DFT results

Calculations on an isolated sheet of Po2Bi2S (R-3m, #166) (2-layer-thick film) with r2SCAN+D3(BJ) yield an average electron effective mass of 0.06 m_0.

With DFT-PBEsol, we obtain for Y4Sc3GaC4O4 (Pm) an average electron effective mass of 0.38 m_0.

Calculations on W3S5Te (Cm) with r2SCAN+D3(BJ) (remark: doubtful) yield an average electron effective mass of 0.55 m_0.

With DFT-HSE06, we obtain for ordered Mg0.75Zn0.25CN2 (R-3m, #166) an average electron effective mass of 0.60 m_0.

With HSE06+D3, we obtain for InAt3 (C2/m, #12) an average electron effective mass of 0.19 m_0.

Calculations on Ti3Pt3Ge2Si (Imm2, #44) with DFT-PBEsol (remark: doubtful) yield an average electron effective mass of 0.53 m_0.

With DFT-HSE06, we obtain for ordered ZrPdSn0.25Ge0.25Si0.5 (Pm, #6) an average electron effective mass of 0.55 m_0.

Calculations on K2Li3AgV2O8 (P-4, #81) with DFT-HSE06 yield an average electron effective mass of 1.67 m_0.

Calculations on BaPbHf2O6 (Fm-3m, #225) with MS1 yield an average electron effective mass of 0.37 m_0.

With DFT-PBEsol, we obtain for FrAsSe3 (P21) an average electron effective mass of 0.67 m_0.

Calculations on B1 AlN with DFT-PBEsol yield an average electron effective mass of 0.39 m_0.

Calculations on K4AuCuAsP (Cm, #8) with DFT-PBEsol yield an average electron effective mass of 0.34 m_0.

Calculations on Bi3GaS3Te2Se (Pm) with r2SCAN+rVV10 (remark: doubtful) yield an average electron effective mass of 0.43 m_0.

Calculations on RhPCl2 (P3m1, #156) with r2SCAN+D3(BJ) yield an average electron effective mass of 0.63 m_0.

Calculations on CsKPtTe2 (Imm2) with mBJ (remark: doubtful) yield an average electron effective mass of 0.62 m_0.

With vdW-DF-cx, we obtain for CsRbTe3 (Cmc21, #36) an average electron effective mass of 0.63 m_0.

Calculations on BaAg2SnS3Se (P1, #1) with DFT-r2SCAN yield an average electron effective mass of 0.30 m_0.

With DFT-PBEsol, we obtain for RbLi2YCl6 (R-3) (remark: doubtful) an average electron effective mass of 2.00 m_0.

With vdW-DF3-opt2, we obtain for Bi2Ti2O7 (C2/m, #12) an average electron effective mass of 0.79 m_0.

Calculations on In2Al2Te5S (Cm) with r2SCAN+D3(BJ) yield an average electron effective mass of 0.55 m_0.

Calculations on Ca2GeS4 (Fddd, #70) with DFT-r2SCAN yield an average electron effective mass of 0.61 m_0.

With DFT-PBEsol, we obtain for MgHfO3 (R-3, #148) (remark: doubtful) an average electron effective mass of 2.00 m_0.

With vdW-DF3-opt1, we obtain for an isolated sheet of Ca2PbI6 (P-31m, #162) (1L nanosheet) an average electron effective mass of 0.77 m_0.

With DFT-PBEsol, we obtain for CdZn4Se4Te (Imm2) an average electron effective mass of 0.08 m_0.